Calculations on the reaction O-H* + Ru(dmpd)2 → O-Ru(dmpd)* + Hdmpd (Ru(dmpd)2 = bis(2,4-dimethylpentadienyl)ruthenium) at a full inhibitor layer of bis(dimethylamino)dimethylsilane (bound by SiMe2(NMe2)2 + H* → SiC4H12N* + C2H7N; 0.7 per nm²) on amorphous SiO$_2$ with a methylated surface, used as a model of SiOCH, having 2.8 Si-CH$_3$ and 1.4 OH per square nanometer (1.45 nm² cell) with ωB97M-V//r²SCAN+rVV10 (remark: not checked against measurements; one patch of a glass that a learned potential made; the slab may have a lower form) yield a ΔE, separated reactants → adsorbed products of 1.70 eV and a reaction energy between isolated reactants and isolated products of 1.42 eV. With optB88-vdW//r²SCAN+rVV10, we obtain for the reaction MoO2Cl2 → MoO2Cl* + Cl* at a full inhibitor layer of acetylacetone (enol) (bound by Hacac → C5H7O2* + ½ H2; 3.3 per nm²) on bare Mo(110) (1.54 nm² cell) (remark: not checked against measurements; an unconfirmed saddle; the adsorbed precursor is ionized, so this holds only at about one per cell) an E$_a$ from the adsorbed state of 1.34 eV. With transition-state theory on ωB97M-V//r²SCAN+rVV10, we obtain for BCl3 adsorbed on Ge(100)-(2×1), with one H on each dimer atom (1.28 nm² cell, gas at 10 Pa) (remark: not checked against measurements) a log10 θ$_{eq}$ of the intact molecule at 250 °C, neglecting reactions of -10.6. Calculations on dissociation of adsorbed SiBrCH₃ into SiCH₃* and Br* on Si-terminated t-WSi₂(112) (tetragonal) with harmonic transition-state theory on optB88-vdW//rev-vdW-DF2 (remark: the same calculation in rev-vdW-DF2 missed its lab check on barriers) yield a 200 °C forward rate constant, log10(k/s⁻¹) of 9.9, a 300 °C forward rate constant, log10(k/s⁻¹) of 10.4, a 400 °C forward rate constant, log10(k/s⁻¹) of 10.7 and a log₁₀(k_−1/s⁻¹), reverse step, per site with θ = 1 for each reacting adsorbate, T = 300 °C of 7.8. Calculations on aq. HO$_2$⁻ oxidation of Si(SiH$_3$)$_2$(OH)-SiH$_3$ (Si-Si bond, Si cluster model) (3 further explicit waters, etchant at 1 mol/L, multistep oxidation) with DLPNO-CCSD(T)/CBS//B3LYP-D4 plus ωB97M-V/SMD solvation (remark: this method missed its lab check) yield an overall free-energy barrier ΔG‡ (25 °C, largest climb from the reactants or any earlier minimum) of 37.2 kJ mol⁻¹ and a lg(k/s⁻¹) per bond from Eyring theory at 25 °C and c(etchant) = 1 mol/L of 6.3. With LDA on r²SCAN+rVV10 geometries, we obtain for a Pca2_1 Hf$_{0.5}$Zr$_{0.5}$O$_2$ (100) slab in vacuum (6 cation layers) (polar axis c, Hf and Zr in alternate planes, 1×2 cell, bare, doped with 2 N for O and 1 O vacancy per 51 Å² cell, dopants in the second cation layer at the face with the lower vacuum level before doping) (remark: not checked against measurements) a N solution energy E$_{sol}$ (NH$_3$ as source, H$_2$O as by-product) of 2.908 eV per N and a doping-induced change in the vacuum-level step (face with the higher undoped vacuum level minus face with the lower) of -0.17 eV. With rev-vdW-DF2//r²SCAN+rVV10, we obtain for the reaction HfCl4 → HfCl3* + Cl* at a full inhibitor layer of bis(dimethylamino)dimethylsilane (bound by SiMe2(NMe2)2 + H* → SiC4H12N* + C2H7N; 1.9 per nm²) on disordered RuO$_2$ layer on Ru(0001), with 3.8 OH per nm² (a model of ruthenium's native oxide) (1.57 nm² cell) (remark: not checked against measurements; its electronic state is in doubt; one patch of a glass that a learned potential made) a ΔE, separated reactants → adsorbed products of -1.39 eV. Calculations on B substituting for Zn in zinc-blende ZnSe [F-43m] (q = +1, defect density 1×10²⁰ cm⁻³, without phonon-carrier scattering) with HSE06 (partly with r²SCAN force constants) + T-matrix and Boltzmann transport (remark: the same calculation in r2SCAN missed its lab check on dopants that give free carriers) yield an avg. phonon-defect scattering rate (ΔM only, f = 0.5 THz) of 0.013 ns⁻¹, an avg. phonon-defect scattering rate (ΔM only, f = 1 THz) of 0.24 ns⁻¹, an avg. phonon-defect scattering rate (ΔM only, f = 1.5 THz) of 1.6 ns⁻¹, an avg. phonon-defect scattering rate (ΔM only, f = 2 THz) of 9.0 ns⁻¹ and an avg. phonon-defect scattering rate (ΔM only, f = 3 THz) of 48 ns⁻¹. Calculations on C substituting for Se in free-standing monolayer 2H-WSe$_2$ with dielectric-dependent range-separated hybrid r²SCAN yield a q at E$_F$ = E$_{VBM}$ + E$_g$/2 of 0.00 e, an upper end of the range of stable charges of 0.00 e and a lower end of the range of stable charges of -1 e. With HSE06 on r²SCAN geometries, we obtain for a Ga atom (bonded to 4 O; 3.09 Å from the defect) at an O vacancy (charge +2; the missing O was bonded to 2 Ga and 1 Zn; nearest metals Ga at 2.0 Å, Zn at 2.4 Å, Ga at 2.9 Å, Ga at 3.0 Å and Ga at 3.1 Å) in Ga-Zn-O in the amorphous phase (Ga:Zn at. ratio 5:1) (remark: such values missed their lab check; a learned potential made the glass; includes a lasting rearrangement of the glass) a nuclear quadrupole coupling constant C_Q of ⁷¹Ga of 19.3 MHz. Calculations on the gas-phase dissociative ionization e⁻ + RuF3 → RuF2⁺ + F + 2 e⁻ with r²SCAN-D4//ωB97X-D3(BJ) (remark: not checked against measurements) yield a 0 K thermochemical limit for the reaction of 13.70 eV. Calculations on the band of the O-H stretch of OH bonded to Hf (one mode per cell) at the reacting site before the step O-H* + HfCl4 → O-HfCl3* + HCl on hydroxylated m-HfO$_2$($\bar{1}$11) surface (OH coverage: 2.3 nm⁻² terminal, 2.3 nm⁻² bridging) (1.3 nm² cell) with PBEsol yield an avg. bond length (stretching bonds) of 0.972 angstrom. Calculations on the etch step (*Ge)(*GeH)(*Si)Si(OH) + HF(g) + HF(g) → (*Ge)(*Si)SiF(OH) + *GeH2 + HF(g) (HF breaking the Si-Ge dimer bond, with a second HF as the proton's relay) on Si0.5Ge0.5(100), with OH on each dimer's Si and H on its Ge, on alternate sides of the row (at the Si that starts bonded to O at 1.66, Si at 2.36, Ge at 2.40 and Ge at 2.46 Å, whose 2.46 Å bond breaks, 1.22 nm² cell) with HSE06-D3(BJ)//r²SCAN+rVV10 with a ωB97M-V cluster correction (remark: r2SCAN+rVV10 missed its lab check on barriers; one random arrangement of the alloy) yield an energy barrier from the adsorbed reactants to the transition state of 1.60 eV, a barrier height relative to the separated reactants of 0.51 eV and an E(TS) − E(adsorbed products) of 2.45 eV. With B2GP-PLYP-D3(BJ)//ωB97X-D3(BJ), we obtain for the gas-phase ion-pair formation e⁻ + ZnMeF → ZnMe⁺ + F⁻ + e⁻ (remark: not checked against measurements) a 0 K thermochemical limit for the reaction of 9.38 eV. Calculations on the metal atom (of those within 4 Å) whose 1s level changes most at an O vacancy (charge +2) in amorphous mixed oxide of indium, gallium and zinc in the atomic proportions 1:2:1 with r²SCAN ΔSCF (remark: not checked against measurements; a learned potential made the glass; some sites include a lasting rearrangement of the glass) yield a 1σ of the Ga 2p CLS (N = 7 sites with Ga as that atom) of 0.32 eV, a 1σ of the In 3d CLS (N = 4 sites with In as that atom) of 0.41 eV and a 1σ of the Zn 2p CLS (N = 5 sites with Zn as that atom) of 0.45 eV. With optB88-vdW//rev-vdW-DF2, we obtain for CH3CH adsorbed on Al/Co-terminated CoAl(110) (remark: the same calculation in rev-vdW-DF2 missed its lab check) a ΔE$_{form}$ (ref. CH$_4$(g) and H$_2$(g)) of 1.35 eV. Calculations on SiF$_3$N(CH$_3$)$_2$(ads) → N(CH$_3$)$_2$(ads) + SiF$_3$(ads) on C49-TiSi$_2$(021) (Si termination, a < c < b) with harmonic transition-state theory on RPBE//rev-vdW-DF2 (remark: DFT didn't follow the whole path) yield a log₁₀(k_−1/s⁻¹), reverse step, per site with θ = 1 for each reacting adsorbate, T = 300 °C of -2.4 and a log10 of the reactive uptake coefficient per gas-surface collision at T = 300 °C of -20.2. Calculations on the gas-phase dissociative ionization e⁻ + RhCp(CO)(N2) → Rh(CO)(N2)⁺ + Cp + 2 e⁻ with B2GP-PLYP-D3(BJ)//ωB97X-D3(BJ) (remark: not checked against measurements) yield a 0 K thermochemical limit for the reaction of 11.35 eV. With r²SCAN+rVV10, we obtain for an isolated Ti adatom on Co(0001) (remark: this method missed its lab check on barriers) a lowest-barrier direction's hop activation energy of 0.115 eV. Calculations on a shorted metal-insulator-metal capacitor with WSi$_2$(110) electrodes and a wurtzite AlN(0001) dielectric (8 cation planes thick, tetragonal WSi2 strained to fit the film, abrupt single-domain model) with r²SCAN+rVV10 (remark: the same calculation in HSE06 missed its lab check; an electrode reconstructed) yield a Φ$_n$ (P pointing away from the interface) of 2.69 eV, an E$_C$ − E$_F$ at the interface that the polarisation points towards of 3.01 eV, a Schottky barrier for holes Φ$_{Bp}$ (P away from the contact) of 2.25 eV and a p-type Schottky barrier with polarisation pointing towards the interface of 1.93 eV. Calculations on the dissociation of adsorbed CCHCHCHCC into adsorbed CHCHCHC and C2 on the Al-terminated Al$_3$Ti(110) surface with harmonic transition-state theory on rev-vdW-DF2 (remark: this method missed its lab check on barriers; the barrier may be too low, as DFT didn't follow the whole path) yield a 200 °C forward rate constant, log10(k/s⁻¹) of 3.0, a 300 °C forward rate constant, log10(k/s⁻¹) of 4.8, a 400 °C forward rate constant, log10(k/s⁻¹) of 6.1 and a log₁₀(k_−1/s⁻¹), reverse step, per site with θ = 1 for each reacting adsorbate, T = 300 °C of 3.9. With RPBE, we obtain for adsorption structure of HBr on bare, non-hydroxylated β-Mo$_2$N(001) (coverage 0.69 per nm², reacted: split into Br (on Mo) and H (on Mo), 1 Br-H bond opened) (remark: the same calculation in r2SCAN+rVV10 missed its lab check; the surface is metastable, as it has a lower form; other products may be lower) an E$_{ads}$ for reactive adsorption from the gas phase (negative if exothermic) of -2.12 eV. With HSE06 on r²SCAN geometries, we obtain for an In atom (neighbours O at 2.08, 2.09, 2.11, 2.12 and 2.25 Å; nearest metal Ga at 3.12 Å; 4.31 Å from the defect) at an O vacancy (charge +1; the missing O was bonded to 1 In, 2 Ga and 1 Zn; nearest metals In at 1.8 Å, Ga at 2.1 Å, Zn at 2.1 Å, Ga at 2.2 Å and In at 3.8 Å) in amorphous mixed oxide of indium, gallium and zinc in the atomic proportions 3:1:2 (remark: a learned potential made the glass; it may ionize in a larger cell; this form is never the stable one in HSE06) an atomic s spin population ρ$_s$ in the PAW sphere of 0.004 electrons, a p contribution to the atom's net spin in its projector augmented-wave (PAW) sphere of 0.001 electrons and a d-projected spin population within the atomic PAW sphere of 0.000 electrons. With CCSD(T)//ωB97X-D3(BJ), we obtain for the gas-phase dissociation (CF3)2CHOH → CF3CHOH + CF3 (parent molecule: hexafluoroisopropanol) (remark: not checked against measurements) a bond dissociation energy at 0 K of 3.88 eV. With transition-state theory on HSE06-D3(BJ)//r²SCAN+rVV10, we obtain for H2 adsorbed on wurtzite CoO(0001) with 5.7 bridging OH per nm² (a model of cobalt's native oxide), carrying the product of MoCl5 → MoCl4* + Cl* (1.40 nm² cell, gas at 10 Pa) (remark: not checked against measurements; the precursor's own reaction is doubtful) a log10 θ$_{eq}$ of the intact molecule at 250 °C, neglecting reactions of -11.5. With r²SCAN-D4//ωB97X-D3(BJ), we obtain for electron-impact ion-pair formation from gas-phase TaCl$_3$Br giving TaCl$_3$⁺ and Br⁻ (remark: not checked against measurements) a 0 K thermochemical limit for the reaction of 7.95 eV. With LAK on r²SCAN geometries, we obtain for an O vacancy (charge +1; the missing O was bonded to 2 In and 1 Ga; nearest metals Ga at 1.6 Å, In at 2.5 Å, In at 2.6 Å, Zn at 2.9 Å and Ga at 2.9 Å) in amorphous In-Ga-Zn oxide (In:Ga:Zn = 2:3:1) (remark: not checked against measurements; a learned potential made the glass; this form is never the stable one in HSE06) a square root of the second central moment of the full EPR spectrum due to In, Ga and H hyperfine interactions of 98.3 mT, a standard deviation of the full EPR spectrum due to In, Ga and H hyperfine splittings excluding the largest-contributing nucleus of 52.7 mT and an effective fraction of the ~170-atom cell over which the spin is delocalised (participation ratio) of 0.040. Calculations on H$_2$O$_2$/O-terminated TiN(111), the O filling every site of the would-be next N layer (coverage 1.08 per nm², reacted: split into 2 × OH (on Ti), 1 O-O bond opened) with vdW-DF2 (remark: not checked against measurements; an idealized termination; other products may be lower) yield an E$_{ads}$ for reactive adsorption from the gas phase (negative if exothermic) of -5.46 eV. Calculations on the gas-phase reaction SnF2Cl2 → SnFCl2 + F with ωB97M-V//PBE0-D3(BJ) yield a reaction enthalpy for bond cleavage at 298 K of 449.5 kJ mol⁻¹, a reaction free energy at 298 K and 1 bar of 406 kJ mol⁻¹, a reaction free energy at 500 K and 1 bar of 376 kJ mol⁻¹ and a reaction free energy at 700 K and 1 bar of 346 kJ mol⁻¹. With rev-vdW-DF2//r²SCAN+rVV10, we obtain for the reaction Ru(dmbd)(CO)3 → Ru(dmbd)(CO)2* + CO (Ru(dmbd)(CO)3 = tricarbonyl(2,3-dimethylbutadiene)ruthenium) on H-passivated Si(100)-2×1 with each dimer atom bonded to one H (1.18 nm² cell) (remark: not checked against measurements) a ΔE, separated reactants → adsorbed products of 0.37 eV, a reaction energy between isolated reactants and isolated products of 0.54 eV and a byproduct desorption energy, E$_{des}$ of 0.17 eV. With r2SCAN, we obtain for an O atom (bonded to 2 In and 2 Zn; 3.87 Å from the defect) at interstitial H (charge -1; as H on metal; nearest metals Zn at 1.6 Å, Zn at 1.7 Å, In at 3.2 Å, In at 3.4 Å and Zn at 3.4 Å) in amorphous InGaZnO$_4$ with a low mass density of 5.53 g cm⁻³ (remark: such values missed their lab check; a learned potential made the glass; usually not the lowest form at this charge; the sign means little, as η is near 1) a nuclear quadrupole coupling constant C_Q of ¹⁷O of 0.94 MHz and an EFG tensor asymmetry of 0.98. With r2SCAN, we obtain for Cu diffusing interstitially in Nb [#229] a Q$_{Bader}$(Cu), lowest-energy state of -1.10 e, a local magnetic moment on Cu in the most stable configuration of 0.0 Bohr magnetons, a relaxation volume Ω$_{rel}$ of the lowest-energy state of 19.3 Å^3 and a nearest copper-niobium separation in the lowest-energy state of 2.27 angstrom.